r2SCAN+SOC run on Co2Fe3 (space group I4/mmm), (001) facet, 7.0 Å slab finished: work function = 3.90 eV
PBEsol run on Ti4Nb2Mo (space group P-1), (001) surface, 6.0 Å film finished: work function = 3.95 eV